Simulation summary

Within DFT (PBE), a (010) slab of WTa (about 12 Å thick ({110} on the underlying cubic axes)) is found to have an a-axis lattice constant of 3.239 Å, a unit-cell edge length b of 4.557 Å, a mean nearest-neighbour (NN) spacing of 2.761 Å and a thickness excluding van der Waals radii of 9.259 Å.
Within DFT (PBEsol), corundum vanadium sesquioxide(0001) (R-3c) (4.7 Å film) is found to have an electronic DOS in a window of about ±0.2 eV centered on the Fermi energy of 0.733 states/eV per atom and an electron spin polarization in an energy window around E_F of 63.04 %.
The (001) surface of rutile SnO2 (P42/mnm) (4.8 Å film) was studied in DFT (PBEsol), where its ionisation energy equals 6.25 eV. When SnO2 (P42/mnm) is measured, the ionisation energy is 8.6 eV.
A substitutional Ag dopant (Ag(Pd)) in palladium (Pd) (1 in 27) was studied in MACE-MPA-0 (machine-learned potential), where its substitutional energy equals -0.02 eV.
SnPbTl2Te4 (C2/m) was studied in DFT-LDA, where its electronic DOS in a window of about ±0.2 eV centered on the Fermi energy equals 0.601 states/eV per atom.
The (100) surface of HfZrO4 (I-4m2) (6.0 Å film) was studied in DFT (PBE), where its ionisation energy equals 6.45 eV.
Within r2SCAN meta-GGA, scotlandite (lead sulfite) is found to have a computed VBM–CBM gap of 3.78 eV.
Within HSE06@PBE, ordered Sn0.5Ge0.5Se(110) (Cmc21) (12.5 Å film) is found to have a computed VBM–CBM gap of 1.55 eV.
Within DFT (PBEsol), TiMoN2 (P-6m2) is found to have an a-axis lattice constant of 2.838 Å and a unit-cell parameter c of 5.523 Å.
MoSTe (P63mc) was studied in rVV10, where its computed maximum gap around the Fermi energy equals 0.318 eV and its computed highest occupied to lowest unoccupied eigenvalue gap equals 0.318 eV.
Within r2SCAN+rVV10, the (111) face of tungsten (W) (10.0 Å film) (remark: doubtful: it includes the strain energy of another functional's geometry) is found to have a surface energy per unit area of 4.16 J m-2. In experiments on W (Im-3m), the mean surface energy is 2.9 J/m² (crystal-vapor).
A Cl-for-O substitution (Cl(O)) (site 4 of 4) in ordered Mg0.25Zn0.75O (P3m1) (1 in 16) was studied in DFT (PBEsol), where its substitutional energy equals 2.60 eV.